According to DFT (PBEsol), SrCoNO2 (space group P4/mmm) (+0.8% uniaxial strain along [110]) has a density of electronic states g(E) within roughly 0.2 eV on either side of the Fermi level of 0.741 states/eV per atom, an energy difference ΔE with respect to the unstrained lattice of 0.407 meV atom⁻¹ and a σ (uniaxial, tension positive) of 1.794 GPa.

According to DFT (PBE), Tm2FeCo3Ge4 (space group P-4m2) has a cell volume per atom of 15.6 Å^3/atom.

At the rev-vdW-DF2 level, PtSnTe₄ (space group P2/m) ((010)-plane biaxial strain: -2%) shows a cell volume per atom of 27.2 Å^3/atom.

At the RPBE level, Cu₃IrTi₄ (space group P4/mmm) shows a density of electronic states g(E) within roughly 0.2 eV on either side of the Fermi level of 1.245 states/eV per atom.